Calculated properties

With r2SCAN+rVV10, we obtain for the reaction LaCp3 → C15H14La* + H* (by C-H scission, on the surface's metal atoms; LaCp3 = tris(cyclopentadienyl)lanthanum) at a full inhibitor layer of aniline (bound by aniline → C6H6N* + ½ H2; 4.5 per nm²), less one molecule per cell, on bare TiN(100) (1.78 nm² cell) (remark: not checked against measurements; other bonds change too) a final-state energy with products adsorbed, relative to reactants at infinite separation of 0.00 eV.
Calculations on the reaction MoCl5 → MoCl4* + Cl* at a full inhibitor layer of octylphosphonic acid (bound by OctPO3H2 → PC8H18O3* + ½ H2; 5.9 per nm²), less one molecule per cell, on bare molybdenum(110) (1.54 nm² periodic slab model) with optB88-vdW//r2SCAN+rVV10 (remark: not checked against measurements; a product has no bond to the surface, and might desorb; the reference layer relaxed to a lower form) yield a final-state energy with products adsorbed, relative to reactants at infinite separation of -1.58 eV.
Calculations on the reaction O-[C10H23Si]* + HfCl4 → O-HfCl3* + [C10H23Si]Cl at a full inhibitor layer of (dimethylamino)dimethyl(octyl)silane (bound by SiMe2(nOct)(NMe2) + H* → SiC10H23* + C2H7N; 2.8 per nm²), less one molecule per cell, on amorphous SiO2 with 4.1 OH/nm² (1.45 nm² periodic slab model) with optB88-vdW//r2SCAN+rVV10 (remark: not checked against measurements; one patch of a glass that a learned potential made; the reference layer relaxed to a lower form; the slab has a lower form) yield a final-state energy with products adsorbed, relative to reactants at infinite separation of -0.11 eV.
With rev-vdW-DF2//r2SCAN+rVV10, we obtain for the reaction HfCp2Me2 → Hf(C5H5)2Me* + Me* (HfCp2Me2 = bis(cyclopentadienyl)dimethylhafnium) at a full inhibitor layer of butanethiol (bound by BuSH → C4H9S* + ½ H2; 6.1 per nm²) on bare copper(111) (1.48 nm² periodic slab model) (remark: not checked against measurements; a product has no bond to the surface, and might desorb; a surface atom is drawn up, over an unknown barrier) a final-state energy with products adsorbed, relative to reactants at infinite separation of 1.85 eV.